Calculated properties

rev-vdW-DF2 gives the reaction N2H4* → 2 NH2* on Ru(0001) precovered with 3.1 Me-amd per nm² (1.59 nm² cell, Me-amd: N,N'-dimethylacetamidinate) (remark: this method missed its lab check on clean surfaces' barriers; the clean surface's cell may differ in width) a transition-state destabilisation relative to the clean surface, both energies referenced to the gas (positive = less stable) of 1.23 eV.